First-principles data

Sc4MgCdS8 [F-43m, cubic] | DFT-HSE06 (remark: doubtful: it includes the strain energy of another functional's geometry) | excess enthalpy over a mechanical mixture of Fd-3m Sc2CdS4 and Fd-3m Sc2MgS4: 1.012 meV atom⁻¹